First-principles data

* a Si vacancy near the interface of SiO2 on 4H-SiC(1-100), 5.5 Å into the 4H-SiC from interface 1, at a site bonded to 4 C: r2SCAN (remark: one site in one model; the same calculation in HSE06 missed its lab check) transition level above valence band of 4H-SiC (-1/-2) 2.11 eV, transition level above valence band of 4H-SiC (-2/-3) 2.55 eV